Calculated properties

rev-vdW-DF2 on r2SCAN+rVV10 geometries run on amorphous sp²-bonded BN, one Kr atom (remark: not checked against measurements; the glass is a bond-switching model) finished: binding energy at the deepest site in the host (free gas as zero, negative if bound, median across 5 cells) = -0.24 eV
r2SCAN-D4//ωB97X-D3(BJ) run on gaseous IrS⁻, triplet, anion of: iridium monosulfide finished: Eel(quintet) − Eel(triplet) = 0.43 eV
PBE0-D3(BJ)//ωB97X-D3(BJ) run on the gas-phase dissociative ionization e⁻ + WF2 → WF⁺ + F + 2 e⁻ (remark: not checked against measurements; a ground state's spin is unsure) finished: 0 K thermochemical threshold energy = 14.10 eV
r2SCAN ΔSCF on r2SCAN+rVV10 geometries run on bare amorphous InGaZnO4, surface O atom (bonded to 2 Ga, and to Zn of the adsorbate; 0.4 Å below the adsorbate-free surface's top heavy atom) beside intact adsorbed ZnEt2, coverage 0.86 per nm² (remark: its lab check passed, but had no case like this; one small patch, and a learned potential made the glass; at best metastable, as a reacted form is lower) finished: EB(O 1s) (adsorbate-free surface E_vac = 0, calibrated to one experimental line) = 536.49 eV, O 1s core-level shift with respect to the substrate line = 0.45 eV, ΔBE_initial(O 1s) vs. substrate peak = 0.31 eV, O 1s core-level shift from the substrate line (final-state part only) = 0.14 eV
DD-RSH-CAM run on anatase TiO2, Na_{Ti} finished: transition level ε(+3/0) measured from the VBM = 1.87 eV, transition level ε(+3/0) measured down from the CBM = 2.79 eV, transition level ε(-2/-3) measured from the VBM = 2.05 eV, transition level ε(-2/-3) measured down from the CBM = 2.61 eV
rev-vdW-DF2 run on one Li atom on a free-standing trigonal-prismatic (1H) TaS2 monolayer missing one S atom from its upper face, at its adsorption site for approach from above finished: Li Bader charge = 0.90 e, Hirshfeld spin population of Li, N↑ − N↓ = 0.00 Bohr magnetons, total magnetic moment = 0 Bohr magnetons, shortest Li–S interatomic distance = 2.36 Å, shortest Li–Ta interatomic distance = 3.06 Å
LAK on r2SCAN geometries run on nitrogen-doped Si3Ge (P-4m2) with [N_Ge] = 1.5×10²¹ cm⁻³ (12.5% of that sublattice), ordered alloy, periodic array of neutral dopants, at the undoped r2SCAN lattice, site symmetry m, no spin-orbit coupling (remark: not checked against measurements; another form is close in energy, and other methods may prefer it; other states lie between the host-like edges) finished: calculated change in Eg with doping (host-like valence edge to host-like conduction edge) = -0.034 eV
r2SCAN-D4//ωB97X-D3(BJ) run on dissociative ionization of gaseous WF4Cl into WF3Cl + F⁺ + 2 e⁻ by electron impact (remark: not checked against measurements; a ground state's spin is unsure) finished: 0 K thermochemical threshold energy = 22.56 eV
r²SCAN run on Rh2Si (Pnma), Cl on Rh's site, the 4c Rh site whose nearest neighbor is Si at 2.47 Å finished: relaxation volume V_rel calculated with a supercell of 192 lattice sites = 7.4 Å³, nearest defect atom–Rh distance = 2.40 Å, displacement of the Cl defect atom from its site center = 0.59 Å, Bader charge of the Cl defect atom = -0.50 e
r2SCAN+rVV10 run on amorphous Al2O3 with 7.2 F per nm², reaction MoF6 → MoF5* + F*, 1.11 nm² cell (remark: not checked against measurements; one patch of a glass that a learned potential made; the slab has a lower form) finished: reaction energy before product desorption, relative to the separated reactants = -2.10 eV
r2SCAN+rVV10 run on fluorinated (111) surface of cubic bixbyite In2O3, 3.4 F atoms/nm², reaction In* + F* + HI(g) → InI* + HF(g) at a top In atom (originally bonded to 3 O and 3 F), 1.78 nm² surface cell (remark: not checked against measurements) finished: reaction energy of the ligand uptake step = -0.63 eV
r2SCAN+rVV10 run on shorted thin-film capacitor of wurtzite-structured AlN(0001) with N-terminated VN(111) as top and bottom electrodes, thickness 8 cation planes, B1-VN strained in plane to the ferroelectric, atomically sharp interfaces, monodomain (remark: not checked against measurements; the electrode is strained by up to 5.6%; an electrode reconstructed) finished: out-of-plane polarisation at the film centre normalised to the bulk value = 101 %
HSE06 (relaxed in HSE06) + transition-state theory with r2SCAN prefactors run on O-vacancy defect in an a-In-Zn-O film composition of In:Zn = 1:2 (atomic), avg. over sites (remark: a learned potential made the glass; not checked against measurements) finished: log10(k/s⁻¹) for the lowest-barrier vacancy jump at 100 °C, q = +2 = 6.8, log10(k/s⁻¹) for the lowest-barrier vacancy jump at 250 °C, q = +2 = 8.6, log10(k/s⁻¹) for the lowest-barrier vacancy jump at 400 °C, q = +2 = 9.6
LAK on r2SCAN geometries run on amorphous In-Ga-Zn oxide (In:Ga:Zn = 4:1:1), Zn atom (bonded to 4 O; 3.90 Å from the defect) at interstitial H (charge -1; as H on metal; nearest metals In at 1.9 Å, Zn at 2.0 Å, In at 2.0 Å, Ga at 3.2 Å and In at 3.5 Å) (remark: such values missed their lab check; a learned potential made the glass; usually not the lowest form at this charge) finished: QCC C_Q for Zn-67 = 48.2 MHz
rev-vdW-DF2//r2SCAN+rVV10 run on AlMe3 adsorbed on bare Ge(111), with adatoms and rest atoms (2×2), coverage 0.60 per nm², reacted: split into AlC2H6 (on Ge) and CH3 (on Ge), 1 Al-C bond opened (remark: the same calculation in r2SCAN+rVV10 missed its lab check; counts from the monomer, though the vapour can be largely dimers; other products may be lower) finished: reaction energy for chemisorption from the gas, with reaction at the surface (negative = exothermic) = -1.31 eV
HSE06 ΔSCF on r2SCAN+rVV10 geometries run on bare (100)-oriented silicon surface with asymmetric dimers in a primitive (2×2) pattern, surface Si atom (bonded to H and 3 Si; 0.3 Å below the adsorbate-free surface's top heavy atom) beside reacted MeSH (split into CH3S (on Si) and H (on Si)), areal coverage of 0.85 per square nanometer (remark: its lab check passed, but had no case like this; other products may be lower) finished: EB(Si 2p3/2) (adsorbate-free surface E_vac = 0, calibrated to one experimental line) = 104.39 eV, Si 2p3/2 core-level shift with respect to the substrate line = 0.09 eV